First-principles data

triclinic Ca4Hf3ZrTe12 in P-1 by r²SCAN (remark: doubtful: it includes the strain energy of another functional's geometry) → enthalpy of mixing ΔH_mix from the Pnma end members CaHfTe3 and CaZrTe3 -0.161 meV per atom